formula & symmetry & functional & result \\
\hline
In₂TiO₅ & Cmcm & r2SCAN & c-axis electron effective mass 0.89 m0; electron mass parallel to the b-axis 1.1 m0; electron effective mass along [100] 1.2 m0 \\
Li4FeO4 & P-1 & r2SCAN+U & effective electron mass at 10° to the [11̄0] direction 1.6 m0; conduction-band effective mass at 12° from the normal to the (001) plane 5.8 m0; effective electron mass at 9° to the [110] direction 13 m0 \\